a-HfO2 (6.7 OH/nm²), reaction [C4H9S]* + Hf(MeCp)2Me(OMe) → Me* + [C4H9S]Hf(MeCp)2(OMe) (Hf(MeCp)2Me(OMe) = methoxo(methyl)bis(methylcyclopentadienyl)hafnium) at a full inhibitor layer of butanethiol (bound by BuSH + OH* → C4H9S* + H2O; 3.3 per nm²), less one molecule per cell,, 1.19 nm² supercell
functional: r2SCAN+rVV10
remark: one patch of a glass that a learned potential made
transition-state Hf-S distance of the reacting pairs, shorter of the two: 2.90 Å
longer of the two Hf-S distances involved in the reaction at the transition state: 3.06 Å
transition-state C-Hf distance of the reacting pairs, shorter of the two: 2.52 Å
longer of the two C-Hf distances involved in the reaction at the transition state: 2.59 Å